Calculated properties

Task: estimate the LAK result for SnGeSi6C8 in Cm.
Answer: hole eff. mass (directional harmonic avg.) 0.562 m_e